TS-1 of the aqueous Zr–N bond cleavage of ZrF$_3$–NH$_2$ (cluster representing an oxidised ZrN_x surface) by HF, 3 further explicit waters, etchant at 1 mol/L, a path on which the metal first binds the new group; at this point: Zr-F forms and H transfer / ωB97M-V/SMD//B3LYP-D4 / WBI of the Zr–N bond to the leaving group: 0.42 / IAO partial charge of the central Zr: 1.92 e / IAO atomic charge on the departing N atom: -0.77 e / forming-bond Zr–F Wiberg index: 0.07